Computed values

Calculations on Sn on Si's site in β-Si3N4 [P63/m] (charge -1, spin 1/2, about Cs symmetry, nucleus: Si with 4 N at 1.67 to 1.76 Å, 3.02 Å from the atom with the most spin, mean of 2 alike) with DD-PBE0 on HSE06 geometries (remark: this charge is never the stable one; the isotropic part lacks core polarization) yield a ²⁹Si Fermi contact term of 4.50 MHz and an axial component b of the ²⁹Si hyperfine tensor (A∥ = a + 2b) of -1.15 MHz.
Calculations on an N dangling bond (backed by three Ga) near the interface of Al2O3 on GaN(0001) (1.3 Å into the GaN from interface 2, the N face, (000-1), of GaN against Al2O3) with hybrid DFT (HSE06) (remark: one site in one model; this method failed its lab check on Si and SiC) yield a (0/-1) charge transition level above the VBM of GaN of 1.35 eV.
With PBEsol on r2SCAN+rVV10 geometries, we obtain for V_O at the 180° (010) domain wall in orthorhombic Pca2_1 Hf0.5Zr0.5O2 (wall propagation with each O staying in its own cation tetrahedron, tetragonal mode unflipped, zero polar-layer shift, (001)-layered cations, defect charge 0, 4-fold O site at (0.25, 0.25, 0.25) of the nonpolar prototype cell, areal defect density 1/(53 Å²)) (remark: not checked against measurements) an energy barrier for the domain wall to step through the defect in the easier direction of 0.092 eV, a domain-wall step barrier through the defect, harder direction of 0.187 eV, an overall energy barrier for the domain wall to pass the defect, easier direction of 0.203 eV, an overall migration barrier of the domain wall past the defect in the harder direction of 0.233 eV and a barrier to domain-wall motion in the defect-free reference, same wall area of 0.127 eV.
Calculations on a Si atom (in C5H16NSi2; bonded to N and 3 C) of reacted SiMe3(NHSiMe3) (split into C5H16NSi2 (on Ru) and CH3 (on Ru)) on pristine ruthenium (0001) substrate (at a coverage of 0.99/nm²) with r2SCAN on r2SCAN+rVV10 geometries (remark: other products may be lower) yield a ground-state Bader charge of Si of 2.86 e, a final-state Bader charge of Si, including the core-hole charge of 2.12 e and a Bader electron gain ΔN of the adsorbate in response to core ionization (overestimates the transferred charge) of 0.56.